Calculated properties

Calculations on Sb on B's site in BN in F-43m with r2SCAN with HSE06 band edges (remark: an unsure finite-size correction) yield a zero phonon line (hole capture at charge +1) of 3.94 eV, a relaxation energy (hole capture at charge +1) of 0.98 eV, a mean phonon energy (hole capture at charge +1) of 109 meV, a lower bound on the Huang Rhys factor (hole capture at charge +1) of 9.0, a classical barrier to nonradiative capture (hole capture at charge +1) of 2.23 eV and an emission width at 300 K (hole capture at charge +1) of 0.78 eV.